thermal ALD of Pt on Pt(111) from Pt(CH3)3Cp, then O2, then H2, doses: 10 Pa for 2 s then 100 Pa for 10 s then 100 Pa for 10 s, with 5 s purges by a mean-field microkinetic model on RPBE//rev-vdW-DF2 (worse than guessing on published processes) (remark: this model missed its lab check; the precursor already loosens a ligand as it lands; the model has no sink for the precursor's carbon, so any that stays limits growth; etching; that may be false, as this functional puts deposition too far uphill; etching may be this functional's error) => net growth per cycle (GPC) of Pt at 400 °C -2.9 atoms/nm²